First-principles data

At the the RPA on a reaction (on r2SCAN's orbitals) level, Mg4Rh7As6 in Im-3m shows a reaction energy ΔE_rxn for loss of magnesium as a solid in the random-phase approximation (RPA) of 1.35 eV per Mg atom.

According to the RPA on a reaction (on r2SCAN's orbitals), Mg6Ge2Si in Immm has a reaction energy ΔE_rxn for loss of magnesium as a solid in the random-phase approximation (RPA) of 0.32 eV per Mg atom.

According to the RPA on a reaction (on r2SCAN's orbitals), MgRhSb in F-43m has a reaction energy ΔE_rxn for loss of magnesium as a solid in the random-phase approximation (RPA) of 0.20 eV per Mg atom.

At the the RPA on a reaction (on r2SCAN's orbitals, with some energies from r2SCAN) level, Mg3PtAg2 in P-3m1 (remark: with the correction of another form of a product) shows a reaction energy ΔE_rxn for loss of magnesium as a solid in the random-phase approximation (RPA) of 0.26 eV per Mg atom.